## MoCu2Al in P4mm
HSE results
theoretical bandgap energy: 0.00 eV

## BaTeF6 in C2/m
GGA-PBEsol results
theoretical bandgap energy: 4.38 eV

## RbScZnBr3Cl3 in P1, no. 1
r²SCAN results
theoretical bandgap energy: 3.57 eV

## Al4P2AsSb in P3m1
HSE results
theoretical bandgap energy: 1.09 eV